RbBa2Pt8(001) surface (space group Cm, #8), another cut | r2SCAN | γ_surf 0.81 J/m²
HfSnO4(110) surface (space group P2/c, #13) | r2SCAN | γ_surf 1.49 J/m²
TaNb38O40(1-10) surface (space group P1, #1) | r2SCAN | γ_surf 2.21 J/m²
PtReN2(11-22) surface (space group P63/mmc, #194) | PBEsol | γ_surf 2.82 J/m²
CuMg4O5 (space group C2/m), (310) surface | r2SCAN+U (remark: perhaps lowered by a distortion) | γ_surf 1.65 J/m²
Cu(NO3)2(301) surface (space group I41/a, #88) | r2SCAN+U+rVV10 (remark: may be polar) | γ_surf 0.27 J/m²
PrPdSb(10-12) surface (space group P63/mmc, #194) | r2SCAN | γ_surf 0.90 J/m²
RhPt3Sb4(10-11) surface (space group P-3m1, #164) | r2SCAN | γ_surf 0.76 J/m²
La9Pt26B10(105) surface (space group I4/mmm, #139) | r2SCAN | γ_surf 1.53 J/m²
Nb4Al(010) surface (space group Fmmm, #69) | r2SCAN | γ_surf 2.00 J/m²
Ta2FeOsAl2 (space group C2/m), (111) surface | r2SCAN | γ_surf 2.62 J/m²
CuScS2(10-1) surface (space group C2/m, #12) | r2SCAN | γ_surf 0.38 J/m²
Na2Pt8P(031) surface (space group Amm2, #38) | r2SCAN | γ_surf 1.31 J/m²
orthorhombic MgSiN2(110) surface (space group Pna21, #33) | r2SCAN+rVV10 | γ_surf 2.34 J/m²
Zn2Sn5Te8(0001) surface (space group R-3m, #166) | r2SCAN | γ_surf 0.07 J/m²
BaAcSiO3N(11-1) surface (space group P21/c, #14) | r2SCAN | γ_surf 1.07 J/m²